DFT results

r2SCAN+rVV10 predicts that a Ba₃₈LaMoBi₁₆O₁₆(001) slab (space group I4/mmm, tetragonal) (remark: may be polar) has a specific surface energy of 0.73 J/m2.

r2SCAN meta-GGA predicts that a (10-12) slab of barium gold antimonide BaAuSb (space group P6₃/mmc, hexagonal) has a specific surface energy of 0.58 J/m2.

r2SCAN meta-GGA predicts that a (101) slab of barium titanium nitride Ba₄TiN₄ (space group P-1, triclinic) has a specific surface energy of 0.37 J/m2.

r2SCAN meta-GGA predicts that a (100) slab of palladseite (Pd₁₇Se₁₅) has a specific surface energy of 0.75 J/m2.

r2SCAN meta-GGA predicts that an Ac₃Ni₄Rh₂B₆C₃(116) slab (space group I4/mmm, tetragonal) (ISPIN = 1) has a specific surface energy of 1.17 J/m2.

r2SCAN meta-GGA gives a Zr₃GeO₇(100) slab (space group C2/c, monoclinic) a specific surface energy of 0.06 J/m2.

r2SCAN+rVV10 predicts that a Sb₂SeS₂(0001) slab (space group R-3m, rhombohedral) has a specific surface energy of 0.15 J/m2.

r2SCAN meta-GGA gives the (221) surface of AuZn3 (space group Pm-3n) a specific surface energy of 1.02 J/m2.